Computed values

Q: What does r2SCAN give for YBiCu2O4 in No. 187 (2 + 2 superlattice)?
A: The volume is 16.2 Å³ per atom.

Task: estimate the PET-OMat-S (machine-learned potential) result for L12 Pt3Ag (+2% uniaxial strain along [110], other dimensions held) (remark: without LO-TO splitting).
Answer: highest zone-center phonon 182 cm⁻¹